Calculated properties

When monoclinic BaFe2N2 (C2/c) is calculated with r2SCAN, the site magnetic moment (max.) is 2.71 Bohr magnetons, the μ0M is 0.00 T and the energy of the lowest non-ferromagnetic order relative to the ferromagnetic state is -390 meV per magnetic atom.
We ran r2SCAN on tetragonal Al2CrNi (P4/mmm) and found that its site magnetic moment (max.) is 3.19 Bohr magnetons, its μ0M is 0.00 T, its magnitude of the spin polarisation P at the Fermi energy is 0.00 % and its energy of the lowest non-ferromagnetic order relative to the ferromagnetic state is -242 meV per magnetic atom.